Simulation summary

Formula  Space group  System  Functional  Remark  Result
Fe2Co2PtNi  P-3m1  (10-10) surface, 14.0 Å film  HSE06  -  work function 4.09 eV
Pd3In  Pm-3m  Sb substituting for In, 1 in 8  PET-MAD-S 1.6 (machine-learned potential)  -  substitution energy 0.00 eV
CdI2-type zirconium(IV) telluride  -  -  rVV10  -  density of states within about 0.4 eV of the Fermi level 0.350 states/eV per atom
AlAs$_{3}$Ga$_{3}$P  Pmm2  -  HSE06  -  calculated band gap 1.91 eV
IrAu2Zn5  C2/m  neutral Au vacancy, 32-atom cell, from the pure elements  LDA  doubtful: it includes the strain energy of another functional's geometry  formation energy 1.46 eV
Ge$_{2}$S$_{4}$Se$_{4}$SiSn  P2  -  LAK  doubtful: it includes the strain energy of another functional's geometry  formation energy -0.44 eV/atom
AgBa$_{2}$Sr  Pnma  -  BLYP  -  calculated band gap 0.00 eV
NbO$_{5}$V  Pmn2$_{1}$  Hf dopant on a Nb site (Hf$_\text{Nb}$), with 25% hafnium  HSE06  -  calculated widest gap near the Fermi level 2.765 eV; calculated gap between filled and empty levels 2.765 eV; net spin moment of the cell 1 μB; largest spin moment on one atom 0.853 μB
ReO3-type aluminum trifluoride  -  Ge dopant on an Al site (GeAl), 1 in every 16 substituted  GGA-PBEsol  -  net spin moment of the cell 1 μB; largest spin moment on one atom 0.324 μB
BiCsO$_{2}$  C2/c  neutral Bi-site vacancy (VBi), supercell of 32 atoms  GGA-PBEsol  -  net spin moment of the cell 1 μB; largest spin moment on one atom 0.235 μB
Pd2In3  P-3m1  Mn substituting for Pd, 1 in 12  HSE06  -  net spin moment of the cell 4.297 μB; largest spin moment on one atom 4.420 μB
TiW$_{7}$  Im$\bar{3}$m  neutral W-site vacancy (VW) (next to 2 Ti and 6 W), supercell of 32 atoms  r²SCAN  -  density of states within about 0.4 eV of the Fermi level 0.559 states/eV per atom
BaCa$_{3}$Pd  Pm$\bar{3}$m  neutral Ca on the Ba site (CaBa), supercell of 35 atoms  r²SCAN+SOC  -  density of states within about 0.4 eV of the Fermi level 0.815 states/eV per atom
CuRu$_{2}$Ti$_{3}$  P4/mmm  Au dopant on a Cu site (AuCu), 1 in every 4 substituted  r²SCAN  -  density of states within about 0.4 eV of the Fermi level 0.609 states/eV per atom
As$_{2}$Au$_{2}$BaCa  P$\bar{3}$m1  -  WC  -  calculated gap between filled and empty levels 0.000 eV
Fe$_{2}$Pt$_{3}$W  P4/mmm  -  PET-OMat-S (machine-learned potential)  -  volume 14.6 Å³/atom
ZrMoSe4  Cm  sheet, 2 layers  rVV10  doubtful  electron affinity 5.68 eV
CdC$_{4}$N$_{2}$H$_{4}$Cl$_{2}$  C2/m  Te dopant on a Cl site (TeCl), 1 in every 4 substituted  GGA-PBEsol  -  calculated widest gap near the Fermi level 0.960 eV; calculated gap between filled and empty levels 0.050 eV
BaCrO$_{4}$Sr  P2$_{1}$/m  (100) surface, t$_{film}$ = 11.1 Å  r²SCAN  -  electron affinity 2.25 eV
BaGa$_{2}$Ni  P2$_{1}$/m  -  HSE06  -  density of states within about 0.4 eV of the Fermi level 0.470 states/eV per atom
Al$_{2}$Co$_{2}$HfIr$_{2}$Mn  P$\bar{4}$m2  In dopant on an Al site (InAl) (8-fold site), 1 in every 8 substituted  r²SCAN  -  substitution energy 1.83 eV
AuBrCa$_{2}$O$_{2}$  R$\bar{3}$m  (11$\bar{2}$0) surface, t$_{film}$ = 7.5 Å  r²SCAN+D4  -  electron affinity 1.57 eV
Nb3Mo5CN7  Pm  neutral Mo vacancy (site 1 of 5), 32-atom cell, from the pure elements  r²SCAN  -  formation energy 3.53 eV
FeHf$_{2}$V$_{3}$  P6$_{3}$/mmc  -  BEEF-vdW  doubtful: it includes the strain energy of another functional's geometry  formation energy -0.16 eV/atom